{"formula": "monoclinic Sr₂Mn₂CP₂", "sg": "C2/m", "xc": "PBEsol", "ΔH_f [eV per atom]": -0.7}